Computed values

Mg<sub>6</sub>Ge<sub>2</sub>Si in Immm, (015)-oriented surface | DFT (r2SCAN) | surface energy: 0.77 J/m2
Nd<sub>3</sub>FeO<sub>6</sub> in Cmc2<sub>1</sub>, (221)-oriented surface | r2SCAN+U (remark: may be polar) | surface energy: 1.08 J/m2
Mn<sub>2</sub>Pd<sub>5</sub>Cu in I4/mmm, (001)-oriented surface | DFT (r2SCAN) | surface energy: 1.72 J/m2
PbLu2Te4 in P2/m, (001) surface | r2SCAN+rVV10 (remark: may be polar) | surface energy: 0.67 J/m2
Th2Cu7Ga3 in P2/m, (10-2) surface | DFT (r2SCAN) | surface energy: 1.51 J/m2
CsCl-type IrAl, (211)-oriented surface | DFT (r2SCAN) | surface energy: 2.34 J/m2
SnSi3O8 in Immm, (011) surface | DFT (r2SCAN) | surface energy: 0.92 J/m2
Zn<sub>3</sub>ScGaO<sub>6</sub> in R3m, (10-11)-oriented surface | DFT (r2SCAN) | surface energy: 1.18 J/m2
RbAgHfSe<sub>3</sub> in Cmcm, (010)-oriented surface | DFT (r2SCAN) | surface energy: 0.27 J/m2
hexagonal Sn4Mn6YGe2 (10-11) in P6/mmm, #191 | DFT (r2SCAN) | surface energy: 1.05 J/m2
HfZnGa in P-6m2, (10-10)-oriented surface | DFT (r2SCAN) | surface energy: 1.67 J/m2
SrPtGe in P2<sub>1</sub>3, (100)-oriented surface | r2SCAN+rVV10 | surface energy: 1.26 J/m2